At the DFT-HSE06 level, Ti2HgI3Br [Cm] (remark: doubtful: it includes the strain energy of another functional's geometry) shows an alloy formation enthalpy from the C2/m parent compounds Ti2HgBr4 and Ti2HgI4 of 10.34 meV/atom.